First-principles data

ThFe4Al8 (space group I4/mmm, #139) | DFT-r2SCAN | average partial charge on thorium by Bader partitioning: 1.43 e | average partial charge on iron by Bader partitioning: -1.52 e | average partial charge on aluminum by Bader partitioning: 0.58 e
Cs4Tc6S13 (space group C2/c, #15) | r2SCAN + spin-orbit coupling | spin splitting ΔEVB: 0.00 meV | linear-in-k valence-band spin-splitting parameter: 0.00 eV Å | SOC-induced conduction-band spin splitting: 0.00 meV | SOC-induced spin-splitting parameter α (conduction band): 0.00 eV Å
TlV2Br6 (space group C2/m, #12) | r2SCAN+U+rVV10 | DOS(EF) (with SOC): 0.43 per eV per atom
LiCaSbCl6 (space group P-31c, #163) | r2SCAN+rVV10 | electric field gradient (EFG) Vzz at lithium nuclei: -0.023 ×10²¹ V/m² | (Vxx − Vyy)/Vzz at the Li site: 0.00 | size of the Li NMR quadrupolar coupling CQ: 0.022 MHz | highest ν_NQR(Li): 0.011 MHz | electric field gradient (EFG) Vzz at calcium nuclei: 0.48 ×10²¹ V/m² | (Vxx − Vyy)/Vzz at the Ca site: 0.00
PaP (space group Fm-3m) | DFT-r2SCAN | volume-specific absorption cross-section σ_abs/V of a small sphere in H₂O (400–700 nm): 11 μm²/μm³ | volume-specific absorption cross-section σ_abs/V of a small sphere in H₂O (700–1350 nm): 11 μm²/μm³
LaRhPdSn (space group P-6m2, #187) | DFT-r2SCAN | N(EF): 0.51 per eV per atom
Ba2Pd6ZnGe (space group C2/m, #12) | DFT-r2SCAN | stiffness coefficient c11: 117 GPa | stiffness coefficient c12: 61.1 GPa | stiffness coefficient c13: 58.6 GPa | stiffness coefficient c22: 115 GPa | stiffness coefficient c23: 60.0 GPa | stiffness coefficient c33: 109 GPa
Cu3Ga3Te4Se2 (space group Cc) | r2SCAN+rVV10 | K0: 62 GPa
CoCrTe6 (space group R-3, #148) | DFT-r2SCAN | net magnetization: 0.00 μ_B/atom
DyPt8P2 (space group C2/m) | DFT-r2SCAN | DOS(EF) (with SOC): 0.40 per eV per atom
Ni6SnGe (space group P4/mmm) | DFT-r2SCAN | bare conduction-electron plasma energy Ep: 1.96 eV | ħω of the lowest plasmon: 17.41 eV | plasmonic FOM (−Re ε/Im ε) at 633 nm: 0.70 | percentage of solar radiation absorbed by an opaque slab: 33 % | visible light transmittance of a 10 nm film: 24 % | width of the hyperbolic region: 0.00 eV
Zr6PdSb2 (space group P-62m, #189) | DFT-r2SCAN | K0: 122 GPa